| Formula | Space group | Case | Method | Approximate relative contribution of molybdenum to the PDOS at EF [%] | Approximate relative contribution of silver to the PDOS at EF [%] |
|---|---|---|---|---|---|
| molybdenum | Im-3m, cubic | random substitution of molybdenum by silver, N_defects/N_sites = 3.0/100 | r2SCAN on PBEsol geometries | 98 | 2 |